Formula	Symmetry	Method	Unscreened plasma energy of free electrons [eV]	Least unscreened plasma energy over polarisations [eV]	Lowest plasmon [eV]	Plasmonic quality −ε1/ε2 at 633 nm	Sunlight absorbed by an opaque piece [%]	Daylight through a 10 nm film [%]
tetragonal Ga4Pt3Y	P4/mmm, No. 123	r2SCAN	6.06	5.17	15.00	1.2	30	41